SiO2 on Si0.75Ge0.25(110) strained to Si, Si dangling bond (backed by three Si, a centre of the Pb family) near the interface, 0.7 Å into the Si0.75Ge0.25 from interface 2, total charge 0, reaction: Si-H → H in one of that atom's back bonds by r2SCAN + transition-state theory with a kT/h prefactor (remark: one path at one site in one model; the same calculation in HSE06 missed its lab check) -> log10 of the zero-point-corrected forward rate per second (at 125 °C) -11.2, log10 of the zero-point-corrected forward rate per second (at 400 °C) -1.1
O vacancy near the SiO2/Si0.5Ge0.5(001) interface, Si0.5Ge0.5 coherently strained to Si, 0.9 Å into the Si0.5Ge0.5 from interface 1, total charge 0, reaction: Si-Si + HF → Si-F + H-Si by RPBE + transition-state theory with a kT/h prefactor (remark: one path at one site in one model; the reactants have a lower arrangement; not checked against measurements) -> log10 of the zero-point-corrected forward rate per second (at 125 °C) 4.0, log10 of the zero-point-corrected forward rate per second (at 400 °C) 7.9
a Ge dangling bond (backed by three Ge) near the interface of GeO2 on Ge(110), 0.9 Å into the Ge from interface 1, total charge 0, reaction: Ge• + H2 → Ge-H + H by HISS + transition-state theory with a kT/h prefactor (remark: one path at one site in one model; the released atom ends up bonded, not free; may include a change elsewhere in the stack; not checked against measurements) -> log10 of the zero-point-corrected forward rate per second (at 125 °C) -0.8, log10 of the zero-point-corrected forward rate per second (at 400 °C) 5.0, log10 of the zero-point-corrected reverse rate per second (at 125 °C) 0.7, log10 of the zero-point-corrected reverse rate per second (at 400 °C) 5.9
regular arsenic-arsenic bond near the interface of Al2O3 with the arsenic-terminated (001) face of GaAs, 1.5 Å into the GaAs from interface 2, the lower As-terminated (001) face of GaAs against Al2O3, total charge 0, reaction: As-As + H2O → As-OH + H-As by HSE06 + transition-state theory with a kT/h prefactor (remark: one path at one site in one model; the molecule starts bonded to another atom; may include a change elsewhere in the stack; not checked against measurements) -> log10 of the zero-point-corrected forward rate per second (at 125 °C) -20.6, log10 of the zero-point-corrected forward rate per second (at 400 °C) -6.7